DFT results

Mg4Se3S (P-43m, no. 215), neutral Mg monovacancy, Mg-rich; r²SCAN+rVV10; defect formation enthalpy ΔH_f 5.99 eV
Hf3Au4Sn4 (Cm, no. 8), neutral Sn monovacancy, Sn-rich; r²SCAN; defect formation enthalpy ΔH_f 2.67 eV
cubic BaOsO3, neutral O monovacancy, O-rich; GGA-PBEsol; defect formation enthalpy ΔH_f 3.86 eV
CaNi6InN2 (Fm-3m, no. 225), neutral N monovacancy, N-rich; r²SCAN; defect formation enthalpy ΔH_f 0.81 eV
Th3AsN3 (R-3, no. 148), neutral N monovacancy, N-rich; r²SCAN; defect formation enthalpy ΔH_f 2.65 eV
ScTi5N3 (Pmn2_1, no. 31), neutral N monovacancy, N-rich; r²SCAN; defect formation enthalpy ΔH_f 4.61 eV
KAc2AsTe2 (P-3m1), neutral Te vacancy, Te-rich; r²SCAN+rVV10; defect formation enthalpy ΔH_f 3.86 eV
Mg12Pt8Zn5 (R3m, no. 160), neutral Pt monovacancy, Pt-rich; r²SCAN; defect formation enthalpy ΔH_f 0.15 eV
LiBeVO4 (I-4, no. 82), neutral O monovacancy, O-rich; r²SCANh; defect formation enthalpy ΔH_f 5.64 eV
KBa4Hf5N10 (P4/n, no. 85), neutral N monovacancy, N-rich; r²SCAN; defect formation enthalpy ΔH_f 0.26 eV
Ti6C2N (P4_2/mnm, no. 136), neutral N monovacancy, N-rich; r²SCAN; defect formation enthalpy ΔH_f 5.08 eV
cubic SrMnO3, neutral O monovacancy, O-rich; r²SCAN; defect formation enthalpy ΔH_f 2.45 eV
Ba3AuO4 (Pmma), neutral O vacancy, O-rich; r²SCAN; defect formation enthalpy ΔH_f 2.15 eV
InBO3 (R32, no. 155), neutral O monovacancy, O-rich; r²SCAN; defect formation enthalpy ΔH_f 4.28 eV
W2SiS6 (P2, no. 3), neutral W monovacancy, W-rich; r²SCAN+rVV10; defect formation enthalpy ΔH_f 6.87 eV
BaCd4Al12Se9S12 (Fmm2, no. 42), neutral Cd monovacancy, Cd-rich; r²SCAN; defect formation enthalpy ΔH_f 0.01 eV
CaCu5V2O12 (Pn-3), neutral O vacancy, O-rich; r²SCAN; defect formation enthalpy ΔH_f 0.93 eV
CaMgMo6Se8 (P-1), neutral Se vacancy, Se-rich; r²SCAN; defect formation enthalpy ΔH_f 3.42 eV
Mo6Ni3GaN2 (P2_1, no. 4), neutral N monovacancy, N-rich; r²SCAN; defect formation enthalpy ΔH_f 1.89 eV
AgMg6AlSn8(BO3)16 (R-3, no. 148), neutral O monovacancy, O-rich; r²SCAN; defect formation enthalpy ΔH_f 4.09 eV
SnNbS2 (P63/mmc), neutral Sn vacancy, Sn-rich; r²SCAN; defect formation enthalpy ΔH_f 0.57 eV
LiBe2BO4 (Pnma), neutral O vacancy, O-rich; r²SCAN; defect formation enthalpy ΔH_f 7.48 eV
SrCu2O2 (I41/amd), neutral Cu vacancy, Cu-rich; r²SCAN; defect formation enthalpy ΔH_f 0.95 eV
NiIr4Ga3 (I4/mmm, no. 139), neutral Ni monovacancy, Ni-rich; r²SCAN; defect formation enthalpy ΔH_f 0.26 eV
Ag4PbMg13In2Te20 (I-4, no. 82), neutral Ag monovacancy, Ag-rich; r²SCAN+rVV10; defect formation enthalpy ΔH_f 1.14 eV
Mg3AsN (P63/mmc), neutral N vacancy, N-rich; r²SCAN; defect formation enthalpy ΔH_f 3.78 eV
NaSr5Mn6O18 (P6_3, no. 173), neutral O monovacancy, O-rich; r²SCAN; defect formation enthalpy ΔH_f 0.39 eV
RuBe2H6 (R-3, no. 148), neutral Ru monovacancy, Ru-rich; r²SCAN; defect formation enthalpy ΔH_f 2.13 eV
NiPt2Si3 (Pnma, no. 62), neutral Ni monovacancy, Ni-rich; r²SCAN; defect formation enthalpy ΔH_f 1.82 eV
KZnH3 (C2/c, no. 15), neutral Zn monovacancy, Zn-rich; r²SCAN; defect formation enthalpy ΔH_f 0.84 eV
K6CdAs2Se (R-3m, no. 166), neutral Se monovacancy, Se-rich; r²SCAN+rVV10; defect formation enthalpy ΔH_f 4.17 eV
Pb5La2S8 (C2/m, no. 12), neutral S monovacancy, S-rich; r²SCAN+rVV10; defect formation enthalpy ΔH_f 2.84 eV